Computed values

DFT-PBEsol run on Ge8S3Se5 in C2/m (remark: doubtful: it includes the strain energy of another functional's geometry) finished: formation enthalpy = -0.25 eV atom⁻¹